When polar Pca2₁ ZrO2 containing Ca on 6.25% of cation sites together with compensating O-site vacancies on 3.12% of O sites (clamped to the polar phase's (001) plane at +2% biaxial strain, in its own lowest orientation, one quasi-random Zr30Ca2O62 cell) is calculated with r²SCAN+rVV10, the average effective coordination number of Ca is 6.6, the average bond length lav of Ca is 2.366 Å, the average effective coordination number of Zr is 6.5, the average bond length lav of Zr is 2.145 Å, the average effective coordination number of O is 3.3 and the average bond length lav of O is 2.151 Å.
When the reaction Co(tmeda)Cl2* → Co(tmeda)Cl* + Cl* on Si-terminated CoSi2(111) precovered with 16.1 Si per nm² (1.49 nm² cell, tmeda: tetramethylethylenediamine) is calculated with RPBE//rev-vdW-DF2 (remark: no saddle, as the path falls straight to the products; a reactant or product has no intact minimum), the barrier along the proposed path, relative to the gas-phase reactant is -0.08 eV.
We ran r²SCAN with a full core hole on an O atom (neighbours Ga at 1.84 Å (which has 4 O), Ga at 1.86 Å (4 O), Zn at 2.01 Å (4 O); 2.18 Å from the defect) at an O vacancy (charge +2; the missing O was bonded to 2 Ga and 1 Zn; nearest metals Ga at 2.0 Å, Ga at 2.3 Å, Ga at 2.6 Å, Zn at 2.7 Å and In at 3.4 Å) in amorphous In-Ga-Zn oxide (In:Ga:Zn = 1:4:1) (1 eV broadening, energy scale calibrated to ZnO's measured peak) (remark: not checked against measurements; a learned potential made the glass; includes a lasting rearrangement of the glass) and found that its O K-edge XAS peak cross-section (1st of 2 peaks) is 1.20 Mb and its σ_abs at O K-edge peak 2 of 2 is 0.96 Mb.
When a pair made of W at the Hf position and Y at the Hf position (W(Hf)–Y(Hf)) in ordered Hf0.5Zr0.5O2 (#7) (polar orthorhombic phase, Hf and Zr in alternate (001) planes, charge -1, spin 1, about C1 symmetry, nucleus: Zr with 7 O at 2.04 to 2.31 Å, 3.43 Å from the atom with the most spin) is calculated with DD-PBE0 on HSE06 geometries, the local spin population from Voronoi analysis is 0.007 electrons.
We ran r²SCAN ΔSCF on r²SCAN+rVV10 geometries on an F atom (bonded to C; one of 6 alike) of intact adsorbed hexafluoroacetylacetone (enol) on uncovered (111) face of In2O3 in its bixbyite form (coverage 0.56 per nm²) (remark: its lab check passed, but had no case like this) and found that its binding energy Eb of the fluorine 1s level with respect to the vacuum level of the surface without adsorbates (calibrated to one measured line) is 692.86 eV.
When a pair made of C at the O position and N at the O position (C(O)–N(O)) in orthorhombic HfO2 (#29) (charge 0, spin 1/2, on the O site with 4 Hf at a mean 2.18 Å and the O site with 4 Hf at a mean 2.18 Å, about C1 symmetry, nucleus: Hf with 6 O at 2.02 to 2.25 Å and 1 N at 2.53 Å, 3.6 Å from the atom with the most spin) is calculated with PBEsol on HSE06 geometries (remark: the electron may be partly the host's own), the local spin population from Voronoi analysis is 0.025 electrons.
When the reaction Sc(Me-amd)Cp2* → ScCp2* + Me-amd* on Al/Sc-terminated Al3Sc(111) precovered with 2.5 CH3CH(CH2)CH3 per nm² (2.03 nm² cell, Me-amd: N,N'-dimethylacetamidinate) is calculated with harmonic transition-state theory on rev-vdW-DF2 (remark: this method missed its lab check on clean surfaces' barriers; the barrier may be far too high, as the path may not begin at the reactant's lowest pose; may be too fast, as any rise to the separated fragments isn't counted), the log10 of the forward rate coefficient in s⁻¹ at 200 °C is -14.5, the log10 of the forward rate coefficient in s⁻¹ at 300 °C is -10.2, the log10 of the forward rate coefficient in s⁻¹ at 400 °C is -7.2 and the log10(reaction probability per collision from the gas) at 300 °C, site blocking by the layer ignored is -18.1.
When interstitial Mg in Ga7AlAs8 (F-43m) (an ordered alloy, with the pure elements as reservoirs) is calculated with r²SCAN with HSE06 band edges (remark: a lower state may be missing; not checked against measurements), the E_form (EF at midgap) is 1.25 eV and the favoured charge state with the Fermi energy at the middle of the band gap is 2 e.
We ran HSE06 on Ru at the Zr position (Ru(Zr)) in baddeleyite (ZrO2) (charge -1, spin 1/2, about C1 symmetry, nucleus: O with 3 Zr at 2.13 to 2.28 Å and 1 Ru at 2.23 Å, 2.23 Å from the atom with the most spin) and found that its integrated p spin density inside the atomic PAW sphere is 0.003 electrons.
When a pair made of C at the Si position and Hf at the Si position (C(Si)–Hf(Si)) in alpha-quartz SiO2 (#154) (charge +1, spin 1/2, about C1 symmetry, nucleus: Si with 4 O at 1.60 to 1.62 Å, 3.38 Å from the atom with the most spin) is calculated with PBEsol on HSE06 geometries, the local spin population from Voronoi analysis is 0.000 electrons.
When wurtzite ZnO with Be on 25% of the cation sites ((0001) film at +2% biaxial strain, one quasi-random Zn36Be12O48 cell, lowest unconstrained path found for polarization reversal in 48 formula units) is calculated with HSE06 on r²SCAN+rVV10 geometries (remark: not checked against measurements), the transition-state energy for polarization switching, relative to the initial polar state is 44.5 meV per formula unit.
We ran HSE06 on the O-site F dopant in amorphous InGaZnO (In/Ga/Zn = 10/1/1) (mean over 3 sites with 4 In around the replaced O) (remark: a learned potential made the glass; not checked against measurements; the sites that gave a value needn't be typical; some of the neutral vacancies are shallow in r2SCAN, and may ionise in a larger cell) and found that its Fermi level, counted upwards from the conduction band minimum, at which the ion takes two electrons and parts into a neutral O vacancy and a distant ion (charge +1) is 0.87 eV.
When an O atom (bonded to 4 Zn; 2.70 Å from the defect) at interstitial H (charge +1; as a hydroxyl; nearest metals Zn at 2.4 Å, Zn at 2.5 Å, Zn at 2.7 Å, In at 2.8 Å and Zn at 3.0 Å) in a-In-Zn-O (cation ratio In:Zn = 1:3) is calculated with r2SCAN (remark: such values missed their lab check; a learned potential made the glass; the sign means little, as η is near 1), the electric quadrupole coupling constant C_Q of the O-17 nucleus is -1.42 MHz and the EFG asymmetry parameter η is 1.
We ran r2SCAN on tetragonal TiO2 (#136) (rutile-type structure, in shear on (001) along [010], other stresses relaxed) and found that its lowest phonon frequency at 1.4% shear strain (small-supercell wavevectors, translational modes excluded, negative if imaginary) is 1.49 THz.
When gaseous Sb(NMe2)2 (name: bis(dimethylamido)antimony) is calculated with G0W0@ωB97X-D3(BJ)//ωB97X-D3(BJ) (remark: not checked against measurements), the ionisation energy of occupied level 7, counted from the highest, degenerate levels grouped is 10.7 eV, the ionisation energy of occupied level 8, counted from the highest, degenerate levels grouped is 11.6 eV, the ionisation energy of occupied level 9, counted from the highest, degenerate levels grouped is 13.0 eV, the ionisation energy of occupied level 10, counted from the highest, degenerate levels grouped is 13.7 eV, the ionisation energy of occupied level 11, counted from the highest, degenerate levels grouped is 14.1 eV and the ionisation energy of occupied level 12, counted from the highest, degenerate levels grouped is 14.8 eV.
When a Si atom (bonded to 2 H and 2 I, and to O of the surface) of intact adsorbed SiH2I2 on hydroxyl-terminated wurtzite ZnO(0001) with bridging OH at a surface density of 5.6 nm⁻² (coverage 0.92 per nm²) is calculated with PBEsol ΔSCF on r²SCAN+rVV10 geometries (remark: not checked against measurements; the slab has an unscreened polarization field; at best metastable, as a reacted form is lower; a bond of the surface opens), the Si 2p3/2 CLS (reference: Si bonded to 2 H and 2 I in SiH2I2 gas) is -3.34 eV.
We ran PBEsol ΔSCF on r²SCAN+rVV10 geometries on an F atom (bonded to Ti of the surface) of reacted hexafluoroacetylacetone (enol) (split into C5H2F5O2 (on Ti) and F (on Ti)) on bare TiN(100) (coverage 0.86 per nm²) (remark: not checked against measurements; other products may be lower) and found that its core-level F 1s binding-energy shift (relative to F bonded to C in gaseous Hhfac, a mean over 3 such atoms, after adding the adsorbate-free surface's work function) is -7.74 eV.
When the Al PKA in cubic AlSb (#216) (bonded to 4 Sb, 144-atom cell at 0 K) is calculated with r²SCAN molecular dynamics (remark: not checked against measurements), the mean threshold displacement energy for any lasting damage, over 6 random directions is 13.2 eV, the lowest threshold displacement energy for any lasting damage, of 10 directions tried is 7.24 eV, the mean TDE for producing a Frenkel pair of any atom, not only the struck one, over 6 random directions is 13.4 eV and the lowest TDE for a Frenkel defect, not necessarily of the recoiling atom, of 10 directions sampled is 7.24 eV.
We ran transition-state theory with Eckart tunneling on PW6B95-D3(BJ)//ωB97X-D3(BJ) on the gas-phase reaction In(CH3)(OH)2 + H2O → In(OH)3 + CH4 (remark: the same calculation in ωB97M-V missed its lab check on rates) and found that its log₁₀ of the rate coefficient in cm³ molecule⁻¹ s⁻¹ at 100 °C in the high-pressure limit is -24.6, its log₁₀ of the rate coefficient in cm³ molecule⁻¹ s⁻¹ at 200 °C in the high-pressure limit is -22.3, its log₁₀ of the rate coefficient in cm³ molecule⁻¹ s⁻¹ at 300 °C in the high-pressure limit is -20.8 and its log₁₀ of the rate coefficient in cm³ molecule⁻¹ s⁻¹ at 400 °C in the high-pressure limit is -19.6.
We ran HSE06 on the O-site F dopant in amorphous InGaZnO (In/Ga/Zn = 5/1/3) (at an O site originally bonded to Zn at 1.90 Å, Zn at 2.10 Å, In at 2.11 Å, In at 2.15 Å) (remark: a learned potential made the glass; not checked against measurements; one site in one model) and found that its Fermi level, counted upwards from the conduction band minimum, at which the ion takes two electrons and parts into a neutral O vacancy and a distant ion (charge +1) is 0.80 eV.
When interstitial H near the interface of amorphous Al2O3 on ZnO(11-20) (0.8 Å into the ZnO from interface 1, bonded to 1 O at charge +1, bonded to 2 Zn at charge -1) is calculated with HSE06 (remark: one site in one model; this method missed its lab check), the a_iso (1H, atom with the most spin, q = 0) is 842.0 MHz.
When an O atom (neighbours Ga at 1.84 Å (which has 4 O), Zn at 1.96 Å (4 O), In at 2.16 Å (5 O), Zn at 2.18 Å (5 O)) in low-density non-crystalline InGaZnO4 (mass density 5.53 g/cm³) (defect-free, quenched sample 6, 1 eV broadening, energy scale calibrated to ZnO's measured peak) is calculated with r²SCAN with half a core hole (remark: not checked against measurements; a learned potential made the glass), the O K-edge XAS peak cross-section (1st of 2 peaks) is 1.47 Mb and the σ_abs at O K-edge peak 2 of 2 is 0.56 Mb.
When polar Pca2₁ HfO2 containing La on 6.25% of cation sites together with compensating O-site vacancies on 1.56% of O sites ((001) film at -2% biaxial strain, one quasi-random Hf30La2O63 cell, uniform polarization reversal through the tetragonal structure) is calculated with r2SCAN (remark: the same calculation in r2SCAN+rVV10 missed its lab check; the tetragonal structure is distorted; real films switch at far lower fields), the intrinsic coercive field from the maximum slope of the switching path, forward is 22.1 MV/cm and the intrinsic coercive field for backward switching, from the steepest slope of the energy path is 8.1 MV/cm.
When Hf-doped MgZnO2 (Pmc2₁), 12.5% Hf_Mg, 2.6×10²¹ cm⁻³ (ordered alloy, periodic array of neutral dopants, at the undoped r2SCAN lattice, site symmetry m, no spin-orbit coupling) is calculated with r2SCAN (remark: not checked against measurements; the host is distorted throughout the cell), the Ev(doped) − Ev(undoped) for the lowest sublevel of the split edge is -0.431 eV, the spectral weight w of the lowest-lying state split from the VB edge is 28 %, the ΔE on doping of the 2nd-lowest split VBM level is -0.051 eV and the spectral weight in the next-to-lowest level arising from valence band edge splitting is 46 %.
When a pair made of Be at the B position and Si at the B position (Be(B)–Si(B)) in c-BN (charge 0, atom: Be with 4 N at 1.62 to 1.66 Å, part of the defect) is calculated with r²SCAN ΔSCF (remark: such values missed their lab check, which had only other elements), the Be 1s BE shift referenced to the beryllium-on-boron defect with charge -1 is 0.88 eV.
We ran HSE06 on an As vacancy with added 2 H near the interface of Al2O3 on Ga-terminated GaAs(001) (1.7 Å into the GaAs from interface 1, the upper cation-terminated (001) face of GaAs against Al2O3) (remark: one site in one model; one charge is only metastable; the passivant doesn't stay bonded at the defect; the defect moves or rebonds away from this site; includes a wider rearrangement of the stack; its depth differs with its charge; this method missed its lab check) and found that its ε(+3/+1) − E_VBM, GaAs is -0.46 eV and its ε(+2/+1) − E_VBM, GaAs is -1.43 eV.
We ran r2SCAN on substitutional B on the Ti site in amorphous TiB2 (mean over sites) (remark: not checked against measurements; a learned potential made the glass) and found that its substitution energy relative to bulk B and bulk Ti is 3.68 eV.
When the V_Al–O complex in hexagonal V2AlC (#194) is calculated with RPBE on rescaled r²SCAN geometries (remark: not checked against measurements), the common logarithm of the vacancy content per matrix atom that puts half of the O in O–vacancy complexes at 100 °C is -7.2, the common logarithm of the vacancy content per matrix atom that puts half of the O in O–vacancy complexes at 400 °C is -4.5 and the common logarithm of the vacancy content per matrix atom that puts half of the O in O–vacancy complexes at 800 °C is -3.3.
We ran HSE06-D3(BJ)//r²SCAN+rVV10 on the etch step *AlF2 + *O + HF(g) + HF(g) → *AlF2-F + *O-H + HF(g) (HF splitting its H-F bond over AlF2 and O, with a second HF as the proton's relay) on a-Al2O3 surface at a coverage of 7.2 F nm⁻² (at a site with one Al that starts bonded to F at 1.65, F at 1.72, O at 1.79 and O at 1.82 Å, 1.11 nm² cell) (remark: not checked against measurements; a higher saddle may lie on the way; a lower path may exist; one patch of a glass that a learned potential made; one site of one small amorphous model; the barrier may be largely the molecule's release from another site; the surface is metastable, as it has a lower form) and found that its activation energy from the adsorbed state is 1.04 eV, its ΔETS vs. isolated reactants is -0.75 eV and its energy barrier for the back reaction from the adsorbed product complex is 0.36 eV.
When the prereaction complex for gas-phase formation of V(OOH)Cl3 and HCl from VCl4 and H2O2 by protonolysis (doublet) is calculated with PW6B95-D3(BJ)//ωB97X-D3(BJ) (remark: not checked against measurements), the enthalpy relative to the separated reactants at 298 K is -32.6 kJ mol⁻¹.
We ran ωB97M-V/SMD//B3LYP-D4 on the third transition state in the aqueous cleavage of the Si-N bond of SiF3-N(CH3)2 (a cluster model of SiCN) by water (helped by H3PO4) (3 further explicit waters, etchant at 1 mol/L, associative path; at this point: Si-O breaks and 2 H transfers) and found that its Wiberg bond index of the Si–N bond to the leaving group is 0.50, its IAO partial charge of the central Si is 1.98 e and its IAO atomic charge on the departing N atom is -0.50 e.
When a pair made of Sc at the Ga position and the F interstitial (Sc(Ga)–F(i)) in GaN (in its lowest form at each charge) is calculated with r2SCAN (remark: not checked against measurements), the relaxation volume at charge -1, Fermi level at the top of the valence band is 13.5 Å3, the relaxation volume for q = -1, EF at the CBM is 7.7 Å3, the strain derivative of the defect formation energy, dE_f/dε, for biaxial tension in the (001) plane, q = -1, EF at the VBM is -249 meV/%, the minimum ∂E_form/∂ε over orientations, uniaxial tension along [100] with lateral relaxation, charge state -1, Fermi level at Ev is -87 meV/% and the max ∂E_form/∂ε for [100] uniaxial stress, tension positive, maximum taken over orientations, charge state q = -1, εF = VBM is -78 meV/%.